First-principles data

crystal	space group	method	remark	enthalpy of formation [eV per atom]
PdRu7Si4	I-42m	PET-OMat-S (machine-learned potential)	-	-0.18
Al₂S₂BrI	Pmm2, no. 25	r2SCAN+D3(BJ)	-	-1.25
In₂Au₃Sb₅	R3m, no. 160	DFT-LDA	doubtful: it includes the strain energy of another functional's geometry	0.12
SrCa₂As₂	P-3m1, no. 164	r2SCAN meta-GGA	-	-1.40
Hf₃NiIr₂Cu₃Al₃	Imm2, no. 44	MACE-MPA-0 (machine-learned potential)	-	-0.61
WNbS2TeSe	Pm	HSE06 hybrid DFT	doubtful: it includes the strain energy of another functional's geometry	-0.75
VTa4TiC6	P-3m1	HSE06 hybrid DFT	-	-0.76
W3TaRh2	Fmm2	BEEF-vdW	-	0.09
SrNiSi	P4/nmm, no. 129	r2SCAN meta-GGA	-	-0.52
BaGeO	R-3m	DFT (PBEsol)	-	-1.50
RhZn₂Ga	P6₃/mmc, no. 194	PET-OMat-S (machine-learned potential)	-	-0.34
B₂GaAl₂N₅	I-4m2, no. 119	PET-OMAD-S+D3(BJ) (machine-learned potential)	-	-1.03
Sn₂PbSi	P-6m2, no. 187	TM	doubtful: the cell isn't fully relaxed	0.27
BeAg2TiS4	I-42m	HSE06 hybrid DFT	-	-0.82
BaMgZn₂Al₂	P-3m1, no. 164	MACE-MPA-0 (machine-learned potential)	-	-0.19
monoclinic VBiO₄	C2/c, no. 15	MS2	doubtful: it includes the strain energy of another functional's geometry	-2.03